## Na4Sc3US8 in R-3m, rhombohedral
r2SCAN meta-GGA results
site-projected magnetic moment of Sc: 0.08 Bohr magnetons
site-projected magnetic moment of U: 2.31 Bohr magnetons

## CaLaMgZn in P4mm
r2SCAN meta-GGA results
site-projected magnetic moment of La: 0.12 Bohr magnetons

## NpPuTe6 in Amm2, orthorhombic
r2SCAN+rVV10 results
site-projected magnetic moment of Np: 3.80 Bohr magnetons
site-projected magnetic moment of Pu: 4.94 Bohr magnetons

## Ni4RhCu4 in I4/mmm, tetragonal
r2SCAN meta-GGA results
site-projected magnetic moment of Ni: 0.63 Bohr magnetons
site-projected magnetic moment of Rh: 0.58 Bohr magnetons

## Sc12Fe6Sn in Im-3, cubic
r2SCAN meta-GGA results
site-projected magnetic moment of Sc: -0.19 Bohr magnetons
site-projected magnetic moment of Fe: 2.04 Bohr magnetons
site-projected magnetic moment of Sn: 0.04 Bohr magnetons

## RbInUBr6 in P-31c, trigonal
r2SCAN+U results
site-projected magnetic moment of U: 1.98 Bohr magnetons

## Sr2TiNbO6 in C2/m, monoclinic
r2SCAN+U results
site-projected magnetic moment of Ti: 0.19 Bohr magnetons
site-projected magnetic moment of Nb: 0.11 Bohr magnetons

## CuNpCl5 in C2/c
r2SCAN+rVV10 results
site-projected magnetic moment of Cu: -0.11 Bohr magnetons
site-projected magnetic moment of Np: 2.95 Bohr magnetons

## Tl2Pu2TiS6 in C2/m, monoclinic
r2SCAN+rVV10 results
site-projected magnetic moment of Pu: 4.65 Bohr magnetons
site-projected magnetic moment of Ti: 0.18 Bohr magnetons

## Li4U3NpS8 in R-3m
r2SCAN meta-GGA results
site-projected magnetic moment of U: 2.47 Bohr magnetons
site-projected magnetic moment of Np: 3.63 Bohr magnetons

## SrIn2CrBr6 in P-1, triclinic
r2SCAN+U+rVV10 results
site-projected magnetic moment of Cr: 3.56 Bohr magnetons

## Fr3Pu2Cl8 in P-1, triclinic
r2SCAN+rVV10 results
site-projected magnetic moment of Pu: 5.08 Bohr magnetons

## RbFePdF6 in P312, trigonal
r2SCAN+U results
site-projected magnetic moment of Fe: 4.09 Bohr magnetons
site-projected magnetic moment of Pd: -1.42 Bohr magnetons

## Zr3MnRh2 in Cmmm
r2SCAN meta-GGA results
site-projected magnetic moment of Mn: 3.30 Bohr magnetons

## MoMnCo2 in P4/mmm, tetragonal
r2SCAN meta-GGA results
site-projected magnetic moment of Mo: 0.25 Bohr magnetons
site-projected magnetic moment of Mn: 3.52 Bohr magnetons
site-projected magnetic moment of Co: 1.60 Bohr magnetons

## K2EuNb6F18 in R-3, rhombohedral
r2SCAN meta-GGA results
site-projected magnetic moment of Eu: 6.62 Bohr magnetons